When the reaction Mo(N(CH3)2)4* → Mo(CH3NCH2)(N(CH3)2)3* + H* on Mo(111) is calculated with optB88-vdW//rev-vdW-DF2 (remark: the same calculation in rev-vdW-DF2 missed its lab check), the reaction barrier measured from the adsorbed reactant is 0.33 eV and the transition-state level on the energy profile, with the gas-phase reactant as zero is -3.25 eV. When the reaction Ta(CH3NCH2)(N(CH3)2)* → Ta(N(CH3)2)* + CH3NCH2* on Si-terminated TaSi2(10-12) is calculated with r2SCAN+rVV10//rev-vdW-DF2 (remark: the same calculation in rev-vdW-DF2 missed its lab check; the saddle has no imaginary mode on a rigid slab; the barrier may be too low, as DFT didn't follow the whole path), the reaction barrier measured from the adsorbed reactant is 1.35 eV. We ran RPBE//rev-vdW-DF2 on the reaction Ru(EtCp)(dmpd)* → Ru(CH3C(CH2)CHC(CH2)CH2)(EtCp)* + H* on Ru(10-15) (dmpd: 2,4-dimethylpentadienyl) (remark: the barrier may be far too high, as the path may not begin at the reactant's lowest pose) and found that its reaction barrier measured from the adsorbed reactant is 1.17 eV and its transition-state level on the energy profile, with the gas-phase reactant as zero is -0.37 eV. We ran rev-vdW-DF2 on breaking of the H–O bond of surface-bound OH, giving H* and O*, on Rh(111) predosed to 9.9 O per nm² (A = 1.01 nm²) (remark: this method missed its lab check on clean surfaces' barriers; the layer rearranges into a higher form than its reference, and a lower one may exist; the search may have missed a lower arrangement of the layer) and found that its reaction barrier measured from the adsorbed reactant is 1.35 eV and its difference in gas-referenced transition-state energy between the covered and clean surfaces (covered − clean) is 1.19 eV. When the reaction Al(CH3)2Cl* → Al(CH3)2* + Cl* on Al-terminated θ-CuAl2(001) precovered with 6.8 CH3 per nm² (A = 1.46 nm²) is calculated with RPBE//rev-vdW-DF2 (remark: the surface itself rearranges; the layer rearranges into a higher form than its reference, and a lower one may exist; the saddle is mainly another motion than the bond's breaking; the reactant is unbound in this method, so this means little), the reaction barrier measured from the adsorbed reactant is 2.09 eV. When the dissociation of adsorbed Si3H8 into adsorbed SiH3SiH2 and SiH3 on Si-terminated hexagonal MoSi2(10-11) is calculated with RPBE//rev-vdW-DF2 (remark: a lower path, on which other bonds change too, may exist; further bonds break past the saddle; the reactant is unbound in this method, so this means little), the reaction barrier measured from the adsorbed reactant is 1.34 eV. When the reaction HCl* → Cl* + H* on Al/Ni-terminated NiAl(110) is calculated with r2SCAN+rVV10//rev-vdW-DF2 (remark: the same calculation in rev-vdW-DF2 missed its lab check), the reaction barrier measured from the adsorbed reactant is 0.13 eV and the transition-state level on the energy profile, with the gas-phase reactant as zero is -0.10 eV. We ran r2SCAN+rVV10//rev-vdW-DF2 on the CH2C(CH)CH2* ⟶ CH2C(CH)CH* + H* dissociation on the mixed Ru/Si-terminated (110) facet of RuSi (CsCl type) (remark: the same calculation in rev-vdW-DF2 missed its lab check) and found that its reaction barrier measured from the adsorbed reactant is 0.76 eV. When cleavage of a bond to I in SiI3N(C(CH3)(NCH3))(CH3)* forming SiI2N(C(CH3)(NCH3))(CH3)* and I* on δ-Ni2Si(100) with Ni termination (lattice constants b < a < c) is calculated with rev-vdW-DF2 (remark: this method missed its lab check; a lower, chelated state may have been missed), the reaction barrier measured from the adsorbed reactant is 0.16 eV. We ran optB88-vdW//rev-vdW-DF2 on the reaction W(N(CH3)2)2* → W(CH3NCH2)(N(CH3)2)* + H* on W(110) (remark: the same calculation in rev-vdW-DF2 missed its lab check) and found that its reaction barrier measured from the adsorbed reactant is 1.03 eV. We ran rev-vdW-DF2 on the surface reaction MoN(CO)2(ads) → Mo(CO)2(ads) + N(ads) on the Mo/N termination of β-Mo2N(001) (remark: this method missed its lab check; the barrier may be far too high, as the path may not begin at the reactant's lowest pose) and found that its reaction barrier measured from the adsorbed reactant is 0.78 eV. When I loss from SiF2I2* to give SiF2I* and I* on Si-terminated C49-TiSi2(021) (a axis shortest, b axis longest) is calculated with rev-vdW-DF2 (remark: this method missed its lab check), the reaction barrier measured from the adsorbed reactant is 0.09 eV and the transition-state level on the energy profile, with the gas-phase reactant as zero is -0.35 eV. When on-surface decomposition Al(N(CH3)2)* → Al* + N(CH3)2* over Al/Ir-terminated IrAl(110) is calculated with RPBE//rev-vdW-DF2, the reaction barrier measured from the adsorbed reactant is 1.90 eV. We ran optB88-vdW//rev-vdW-DF2 on the dissociation of adsorbed CH3CHC(O)CCHCHC into adsorbed CH3CC(O)CCHCHC and H on Ir(111) (remark: the same calculation in rev-vdW-DF2 missed its lab check) and found that its reaction barrier measured from the adsorbed reactant is 0.58 eV.